{"formula": "K2NaZnF6", "case": "film, in (110) orientation,, thickness ≈ 9 Å, Cl substituted for the outermost F", "xc": "BEEF-vdW", "mean density of states in a window of roughly ±0.2 eV centred on EF [states/eV per atom]": 0.122}
{"formula": "VMoAs4 (010) surface", "sg": "Cm, No. 8", "case": "6.5 Å thick film", "xc": "r2SCAN+SOC", "mean density of states in a window of roughly ±0.2 eV centred on EF [states/eV per atom]": 0.379}
{"formula": "Pd7Cu5", "case": "film, in (100) orientation,, ~7 Å slab cut parallel to {10-10} of the hexagonal parent structure, with Li occupying the outermost Cu sites", "xc": "r²SCAN", "mean density of states in a window of roughly ±0.2 eV centred on EF [states/eV per atom]": 1.234}
{"formula": "FeIr2Rh", "sg": "I4/mmm, No. 139", "xc": "r²SCAN", "mean density of states in a window of roughly ±0.2 eV centred on EF [states/eV per atom]": 0.741, "average Fermi velocity [10⁵ m/s]": 4.392, "spin polarization near the Fermi level [%]": -11.60, "maximum atom-resolved spin moment [μB]": 3.219}
{"formula": "marcasite-type NiSe2 (100) surface", "sg": "Pnnm, No. 58", "case": "12.1 Å thick film", "xc": "LDA", "mean density of states in a window of roughly ±0.2 eV centred on EF [states/eV per atom]": 0.718}
{"formula": "Y2ZnIn (110) surface", "sg": "Fm-3m, No. 225", "case": "10.3 Å thick film", "xc": "TM", "remark": "doubtful", "mean density of states in a window of roughly ±0.2 eV centred on EF [states/eV per atom]": 0.938}
{"formula": "Co2AgAl3", "sg": "P4/mmm", "xc": "MS-PBEl", "mean density of states in a window of roughly ±0.2 eV centred on EF [states/eV per atom]": 0.485}
{"formula": "ordered WS0.5Te1.5", "sg": "Pm, No. 6", "case": "2D sheet, 2-layer", "xc": "rev-vdW-DF2", "mean density of states in a window of roughly ±0.2 eV centred on EF [states/eV per atom]": 0.207}
{"formula": "Rh2Ga2Ge", "sg": "P-3m1", "case": "(10-10) surface, 10.7 Å film", "xc": "r²SCAN", "mean density of states in a window of roughly ±0.2 eV centred on EF [states/eV per atom]": 0.495}
{"formula": "Y5PtZn4 (110) surface", "sg": "P4/mmm, No. 123", "case": "10.0 Å thick film", "xc": "HSEsol", "mean density of states in a window of roughly ±0.2 eV centred on EF [states/eV per atom]": 0.729}
{"formula": "Ti4InBiN2 (11-20) surface", "sg": "P-6m2, No. 187", "case": "8.0 Å thick film", "xc": "r2SCAN+SOC", "mean density of states in a window of roughly ±0.2 eV centred on EF [states/eV per atom]": 0.618}
{"formula": "Sc2O (110) surface", "sg": "I41/amd, No. 141", "case": "10.8 Å thick film", "xc": "HSE12s", "mean density of states in a window of roughly ±0.2 eV centred on EF [states/eV per atom]": 0.474}
{"formula": "ZrCl", "sg": "P-3m1, No. 164", "case": "2D sheet, 2-layer", "xc": "mTASK", "mean density of states in a window of roughly ±0.2 eV centred on EF [states/eV per atom]": 0.506}
{"formula": "Nb2Co2In (100) surface", "sg": "P4/mbm, No. 127", "case": "3.5 Å thick film", "xc": "r²SCAN", "mean density of states in a window of roughly ±0.2 eV centred on EF [states/eV per atom]": 0.853, "spin polarization near the Fermi level [%]": 44.17, "maximum atom-resolved spin moment [μB]": 1.700}
{"formula": "Sr3Cu2In4", "sg": "C2/m, No. 12", "xc": "HSE06", "mean density of states in a window of roughly ±0.2 eV centred on EF [states/eV per atom]": 0.410}
{"formula": "Pt8Ge", "sg": "I4/mmm", "case": "(110) surface, 11.7 Å film", "xc": "PBEsol", "mean density of states in a window of roughly ±0.2 eV centred on EF [states/eV per atom]": 1.141}